formula & symmetry & system & theory & result \\
\hline
tetragonal NaLiPtH$_{4}$ & I-4m2 & - & PBE & transverse wave speed c$_{T}$ in a polycrystalline solid 1.526 km/s; θ$_{D}$ from the mean sound velocity 224.7 K \\
Si2N2O & Cmc21 & Bi substituting for Si, 25% Bi & PBEsol & net spin magnetisation per cell 0.996 μ_B; maximum local spin moment 0.209 μ_B \\